Calculated properties

Sr2CaF6 (11-20) in P-3m1, trigonal, 7.9 Å film; PET-MAD-S 1.6+D3(BJ) (machine-learned potential); E_surf 0.74 J m-2
B1 InP (110), 5.8 Å film; PET-OMat-S (machine-learned potential); E_surf 0.60 J m-2 [experiment: InP (F-43m): surface energy 0.86 J/m² (single crystal, (110) face, indentation bend fracture)]
monoclinic ZrO2 (001), 5.2 Å film; DFT (PBE) (remark: doubtful: it includes the strain energy of another functional's geometry); E_surf 1.12 J m-2 [experiment: ZrO2 (monoclinic, P21/c): mean surface energy 1.9 J/m² (surface enthalpy, derived from calorimetric data)]
Ni2GeSi (100) in Pmn21, orthorhombic, 10.2 Å film; optB88-vdW; E_surf 1.79 J m-2
Ta2MoCo (110) in Fm-3m, cubic, 6.7 Å film; DFT (PBE); E_surf 2.55 J m-2
Ru2ZnSi (110) in P4/mmm, tetragonal, 4.1 Å film; PET-OMAD-S (machine-learned potential); E_surf 2.13 J m-2
BPC2 (110) in P2221, orthorhombic, 5.7 Å film; PET-OMat-S (machine-learned potential); E_surf 1.63 J m-2
AgCoO2 in R-3m, (11-20) surface, 5.7 Å film; PET-MAD-S 1.6 (machine-learned potential); E_surf 1.69 J m-2